First-principles data

When Al₂CuNi₅ (No. 139) is calculated with PET-OMat-S (machine-learned potential), the bulk modulus is 178 GPa.
We ran DFT-PBEsol on CuMoSe₄ (No. 2) and found that its bulk modulus is 72 GPa.
We ran SevenNet-l3i5 (machine-learned potential) on YAlCO (R-3m) and found that its bulk modulus is 158 GPa.
When Ba₂O₄V (No. 139) is calculated with PET-OMat-S (machine-learned potential), the bulk modulus is 89 GPa.
When Gd3Sn7 (Cmmm) is calculated with MACE-MPA-0 (machine-learned potential), the bulk modulus is 55 GPa.
When L21 Co₂GaMn is calculated with MACE-MPA-0 (machine-learned potential), the bulk modulus is 171 GPa.
When AgCu₂GaS₄ (No. 31) is calculated with PET-MAD-S 1.6 (machine-learned potential), the bulk modulus is 73 GPa.
We ran DFT-PBEsol on B2 InLa and found that its bulk modulus is 55 GPa.
When Al₃Cd₂Rh (No. 166) (at 10 GPa) is calculated with DFT-HSE06, the bulk modulus is 146 GPa.
When Fe₄MoTa (No. 164) is calculated with MACE-MPA-0 (machine-learned potential), the bulk modulus is 192 GPa.
When NaTbO2 (R-3m) is calculated with MACE-MPA-0 (machine-learned potential), the bulk modulus is 81 GPa.
When Al₃NiS₆ (No. 148) is calculated with PET-OMat-S (machine-learned potential), the bulk modulus is 61 GPa.